Formula	Symmetry	Case	Method	Remark	Result
SiMe2(NMe2)2 adsorbed on amorphous Al2O3 with 7.2 OH per nm²	-	coverage 0.90 per nm², intact	r2SCAN+rVV10	one small patch, and a learned potential made the glass; the surface is metastable, as it has a lower form	slab deformation energy 1.01 eV; adsorbate preparation energy 0.66 eV; adsorbate-surface interaction energy E_int at the adsorbed geometry -3.07 eV; nonlocal vdW term of the adsorption energy -0.67 eV
reaction MoH2(cyclo[CCHCHCHCH])(Cp)* → MoH2(Cp)* + cyclo[CCHCHCHCH]* on Mo(111)	-	-	RPBE//rev-vdW-DF2	-	intrinsic activation energy of the surface step, from the adsorbed reactant 0.47 eV
amorphous SiO2 with 4.1 OH/nm²	-	band of the O-H stretch of OH bonded to Si (2 modes per cell) at the reacting site before the step O-H* + Si(nPr)(OMe)3 → O-Si(nPr)(OMe)2* + MeOH, 1.5 nm² cell	r2SCAN+rVV10	such values missed their lab check in r2SCAN+rVV10; one small patch, and a learned potential made the glass	minimum harmonic wavenumber among the band's modes 3831 1/cm; upper end of the band's harmonic frequency range 3861 1/cm; harmonic vibrational frequency for an electric field normal to the surface 3859 1/cm; harmonic frequency for in-plane polarization 3835 1/cm
a-InGaZnO (In:Ga:Zn = 3:1:1)	-	O atom (neighbours Ga at 1.93 Å (which has 5 O), Zn at 1.96 Å (4 O), Zn at 2.02 Å (4 O), In at 2.20 Å (4 O); 3.29 Å from the defect) at an O vacancy holding one H (charge -1; as H on metal; the missing O was bonded to 3 In; nearest metals In at 1.8 Å, In at 2.0 Å, In at 2.5 Å, Zn at 2.6 Å and In at 3.6 Å)	HSE06 ΔSCF on r2SCAN geometries	not checked against measurements; a learned potential made the glass; metals trap two of the electrons, and in HSE06 such forms are almost never as stable as charge +1; without the cell's charged background, about 0.2 eV higher per unit of positive charge	O 1s core-level shift (CLS) from the mean O binding energy in the pristine film -0.55 eV
Ru(0001), with a quarter layer of O in hcp hollows (2×2)	-	reaction aniline → C6H6N* + H* (by C-H scission, on the surface's metal atoms), 1.01 nm² cell	r2SCAN+rVV10	-	dTS(C–H) of the bond cleaved in the reaction 1.61 Å; lower bound on the imaginary frequency along the reaction coordinate at the transition state 868 1/cm; zero-point vibrational energy (ZPVE) correction to the transition-state energy vs separated reactants -0.11 eV
ZrO2	P42/nmc	Ir on Zr's site	G₀W₀@r2SCAN + r2SCAN relaxation energies	spin-orbit coupling matters here, and is left out; less sure for a partly filled d or f shell; the host's gap may be too narrow; not converged with the cell's size; not checked against measurements	ε(0/−) − Ev 3.44 eV; ε(−/3−) − Ev 3.83 eV
OH-terminated m-HfO2(-111) (terminal OH: 2.3 nm⁻², bridging OH: 2.3 nm⁻²)	-	F atom (in F5W; bonded to W, and to Hf of the surface; F-W 2.10 Å, F-surface Hf 2.13 Å; one of 2 alike) of the adsorbed product of the step O-H* + WF6 → O-WF5* + HF, coverage 0.76 per nm²	r2SCAN ΔSCF on r2SCAN+rVV10 geometries	its lab check passed, but had no case like this; the product may have lower forms	F 1s XPS peak position on a binding-energy scale zeroed at the adsorbate-free surface's vacuum level and calibrated with one measured line 689.87 eV
splitting of surface-bound HCl into surface-bound Cl and H on (112)-oriented, Si-terminated tetragonal MoSi2 predosed with fluorine to a surface density of 9.7 atoms/nm²	-	1.24 nm² cell	RPBE//rev-vdW-DF2	the surface itself rearranges; the layer rearranges into a higher form than its reference, and a lower one may exist; may include a further rebuilding of the surface	Ea,rev (from separately adsorbed products) 1.20 eV
near-interface Ge dangling bond with three Ge back-bonds at HfO2/Ge(001)	-	0.7 Å into the Ge from interface 2, the lower (001) face of Ge against HfO2, total charge +1, reaction: Ge-H + H on an anion → bare Ge + H2	r2SCAN meta-GGA	one path at one site in one model; the end was held apart, and is no minimum; the H2 is bound to the site; a doubtful saddle; no saddle lies above both ends; only H's modes are counted; not checked against measurements	zero-point energy correction to the forward activation energy, with hydrogen -0.144 eV; change in forward barrier height due to zero-point energy, deuterated -0.102 eV; zero-point contribution to the barrier of the back reaction with hydrogen 0.000 eV; ΔZPE‡_rev (D) 0.000 eV; ΔE_ZPE (reaction, H) -0.144 eV; zero-point energy correction to the reaction energy, with deuterium -0.102 eV
the gas-phase dissociative electron attachment e⁻ + WF3(OH) → WF3⁻ + OH	-	-	r2SCAN-D4//ωB97X-D3(BJ)	not checked against measurements	thermodynamic energy threshold E_thr at 0 K 3.49 eV
3-atom Mo cluster on H-passivated Si(110) with one H per surface Si atom	-	lowest form found, including any reaction with the surface	rev-vdW-DF2	the same calculation in r2SCAN+rVV10 missed its lab check; it reacts with the surface, and a lower structure may well be missing	energy released per atom when isolated adatoms aggregate into the cluster (positive if exothermic) 0.87 eV; energy per metal atom referenced to the bulk phase of the metal 2.19 eV; mean adsorption energy per atom relative to free atoms (positive = exothermic) 4.57 eV
two-atom system of uncharged Ge and Rb in free space	-	lowest electronic state found, spin-unrestricted	scalar-relativistic r2SCAN	-	mean-square total spin ⟨S²⟩ at a distance of 1.3 Å 0.76; mean-square total spin ⟨S²⟩ at a distance of 1.4 Å 0.76; mean-square total spin ⟨S²⟩ at a distance of 1.5 Å 0.76; mean-square total spin ⟨S²⟩ at a distance of 1.6 Å 0.76; mean-square total spin ⟨S²⟩ at a distance of 1.8 Å 0.76; mean-square total spin ⟨S²⟩ at a distance of 2 Å 0.76